Calculated properties

zinc-blende AlAs (space group F-43m), Sr on Al's site by r2SCAN -> unpaired electrons (charge +1) 0.0, unpaired electrons (charge 0) 1, unpaired electrons (charge -1) 0.0
bare Cu(100), ordered monolayer of the thiol C6H6S (R-SH → RS* + ½ H2, R = phenyl), 3.94 molecules per nm², 2 per cell by rev-vdW-DF2 (remark: not checked against measurements) -> work function of the uncoated surface 4.82 eV
magnesium monoxide (space group Fm3̄m), Pb at the Mg position, global-minimum configuration found for each charge state by HSE06 (remark: not checked against measurements) -> change in formation energy at a hydrostatic volume change of -1.5% (charge +2, Fermi level at the valence band top) 204 meV, change in formation energy at a hydrostatic volume change of +1.5% (charge +2, Fermi level at the valence band top) -196 meV, change in formation energy at -2% biaxial strain in the (001) plane (charge +2, Fermi level at the valence band top) 497 meV, change in formation energy at +2% biaxial strain in the (001) plane (charge +2, Fermi level at the valence band top) -284 meV, change in formation energy at -1% strain under uniaxial stress along [110] (charge +2, Fermi level at the valence band top) 154 meV, change in formation energy at +1% strain under uniaxial stress along [110] (charge +2, Fermi level at the valence band top) 5 meV
amorphous SiO₂ with 4.1 OH per 100 Å² of surface, reaction O-H* + Ta(NMe2)5 → O-Ta(NMe2)4* + HNMe2 (Ta(NMe2)5 = pentakis(dimethylamido)tantalum) at a full inhibitor layer of acetic acid (bound by AcOH + OH* → C2H3O2* + H2O; 3.4 per nm²), less one molecule per cell,, in-plane cell area 1.45 nm² by rev-vdW-DF2//r2SCAN+rVV10 (remark: not checked against measurements; from a constrained structure, not a true saddle; one patch of a glass that a learned potential made; the slab has a lower form) -> transition-state energy (relative to the separated reactants) -0.37 eV, activation barrier (from the adsorbed state) 0.35 eV, shift of the transition-state energy by the inhibitor (inhibited less uninhibited surface, each at its best site) 0.72 eV
gas-phase reaction between SiCl(CH₃)₃ and SiH₂ yielding the insertion product CH₃Si(CH₃)₂SiH₂Cl by ωB97X-D3(BJ) -> Si-Cl distance (broken bond, in the product) 3.54 Å, Si-Cl Mayer bond order (broken bond, in the product) 0.00, Si-Si distance (new bond in the product) 2.33 Å, Si-Si Mayer bond order (new bond in the product) 0.91, Si-Cl distance (new bond in the product) 2.08 Å, Si-Cl Mayer bond order (new bond in the product) 1.08
TiSi2 (space group Fddd), Re on Si's site, with a the shortest axis and c the longest by RPBE + defect scattering theory (remark: not checked against measurements) -> residual resistivity in the dilute limit (averaged over directions) 28.2 μΩ cm per at.%
bare (100) surface of TiN, ordered monolayer of the phosphonic acid C6H7O3P (R-PO(OH)2 → RPO3* + H2, R = phenyl), 2-molecule cell, 3.2 molecules/nm² by r2SCAN+rVV10 on rev-vdW-DF2 geometries (remark: not checked against measurements) -> reaction energy per molecule (from the uncoated surface and the gas, negative if favourable) -3.76 eV, work function of the uncoated surface 2.79 eV
gas-phase DEA pathway of FeO(OH) with FeO⁻ as the ionic fragment and OH as the neutral fragment by r2SCAN-D4//ωB97X-D3(BJ) (remark: not checked against measurements; a ground state's spin is unsure) -> thermochemical threshold energy at 0 K 2.41 eV